Calculated properties

- orthorhombic PbCl2, (100) facet, 7.7 Å slab: DFT (PBEsol) CBM depth below vacuum 3.06 eV
- Cd6Se5Te (P31m, trigonal), (10-10) facet, 19.6 Å slab: N12 CBM depth below vacuum 4.33 eV